## Zr₂Ir(101) surface (I4/mcm), 4.3 Å thin film
GGA-PBEsol results
D(E) averaged from about 0.2 eV below to about 0.2 eV above EF: 1.197 states/eV per atom

## α-zirconium monosilicide (Pnma)
r²SCAN results
D(E) averaged from about 0.2 eV below to about 0.2 eV above EF: 0.237 states/eV per atom

## RuB₂ (ruthenium diboride) (Pmmn), (100) slab, 7.1 Å thin film
optB88-vdW results
D(E) averaged from about 0.2 eV below to about 0.2 eV above EF: 0.313 states/eV per atom

## MnCoNi2 (Pmmm), (110) surface, 3.9 Å film
DFT-LDA results
remark: not the ground state; doubtful
D(E) averaged from about 0.2 eV below to about 0.2 eV above EF: 1.556 states/eV per atom
spin polarization ratio near the Fermi energy: -36.66 %
maximum local spin moment: 3.010 μ_B

## CuTiGe (Cmcm)
GGA-PBEsol results
D(E) averaged from about 0.2 eV below to about 0.2 eV above EF: 0.675 states/eV per atom

## Co₃Mn(111) surface (Pm-3m), 3.9 Å thin film
RPBE results
remark: doubtful
D(E) averaged from about 0.2 eV below to about 0.2 eV above EF: 2.192 states/eV per atom

## MoReS4 (Pm), sheet, 1 layer
PBE+D3(BJ) results
remark: doubtful: the k-mesh, or the interpolation on it, may be too coarse
D(E) averaged from about 0.2 eV below to about 0.2 eV above EF: 0.511 states/eV per atom

## Mo (Im-3m), (111) surface, 9.9 Å film
BLYP results
D(E) averaged from about 0.2 eV below to about 0.2 eV above EF: 0.757 states/eV per atom

## TiRuO₄(010) surface (Cmmm), 13.3 Å thin film
GGA-PBE results
D(E) averaged from about 0.2 eV below to about 0.2 eV above EF: 0.500 states/eV per atom
spin polarization ratio near the Fermi energy: -21.58 %
maximum local spin moment: 0.945 μ_B

## HfSeTe (P3m1), nanosheet, 2 layers thick
DFT-LDA results
D(E) averaged from about 0.2 eV below to about 0.2 eV above EF: 0.219 states/eV per atom

## PdInSn(11-20) surface (P3m1), 3.4 Å thin film
r²SCAN results
remark: doubtful
D(E) averaged from about 0.2 eV below to about 0.2 eV above EF: 0.602 states/eV per atom

## FeCo₂Pd₂(100) surface (C2/m), 10.9 Å thin film
GGA-PBEsol results
D(E) averaged from about 0.2 eV below to about 0.2 eV above EF: 1.035 states/eV per atom
spin polarization ratio near the Fermi energy: -71.77 %
maximum local spin moment: 2.878 μ_B

## Pr (praseodymium) (P6₃/mmc)
PBEsol+U results
D(E) averaged from about 0.2 eV below to about 0.2 eV above EF: 1.504 states/eV per atom
mean magnitude of the group velocity on the Fermi surface: 3.566 10⁵ m/s
spin polarization ratio near the Fermi energy: 0.67 %
maximum local spin moment: 2.146 μ_B
expt.: Pr (α-dcph, P63/mmc): ordered moment 0.36 μB (for Pr)

## MnAu₄(110) surface (I4/m), 4.6 Å thin film
GGA-PBEsol results
D(E) averaged from about 0.2 eV below to about 0.2 eV above EF: 0.328 states/eV per atom
spin polarization ratio near the Fermi energy: -11.31 %

## MnFeP2 (Pmn21)
GGA-PBEsol results
D(E) averaged from about 0.2 eV below to about 0.2 eV above EF: 0.620 states/eV per atom
spin polarization ratio near the Fermi energy: -49.56 %
maximum local spin moment: 0.725 μ_B

## hcp copper(0001) surface, 10.5 Å thin film
vdW-DF-cx results
remark: doubtful
D(E) averaged from about 0.2 eV below to about 0.2 eV above EF: 0.355 states/eV per atom

## LaGa2 (Imma)
r2SCAN+D3(BJ) results
D(E) averaged from about 0.2 eV below to about 0.2 eV above EF: 0.571 states/eV per atom

## NbReGe4 (C2/m), (100) surface, 12.4 Å film
GGA-PBEsol results
D(E) averaged from about 0.2 eV below to about 0.2 eV above EF: 0.663 states/eV per atom

## L12 NiAu₃(111) surface, 9.1 Å thin film
GGA-PBE results
remark: doubtful
D(E) averaged from about 0.2 eV below to about 0.2 eV above EF: 0.709 states/eV per atom

## WP2 (C2/m), (100) surface, 14.8 Å film
AM05 results
D(E) averaged from about 0.2 eV below to about 0.2 eV above EF: 0.404 states/eV per atom

## RuCuAl₄(100) surface (P4/nmm), 6.2 Å thin film
GGA-PBE results
D(E) averaged from about 0.2 eV below to about 0.2 eV above EF: 0.521 states/eV per atom

## BeHg₂Zn(001) surface (P2₁), 18.8 Å thin film
PW91 results
D(E) averaged from about 0.2 eV below to about 0.2 eV above EF: 0.312 states/eV per atom

## AgAuCd₂Sb₂(11-20) surface (R3m), 9.4 Å thin film
GGA-PBE results
D(E) averaged from about 0.2 eV below to about 0.2 eV above EF: 0.346 states/eV per atom

## BeOs2Si, (110) film, about 8 Å thick (on the ordered crystal's own axes), with V for the outermost Be
GGA-PBEsol results
D(E) averaged from about 0.2 eV below to about 0.2 eV above EF: 0.697 states/eV per atom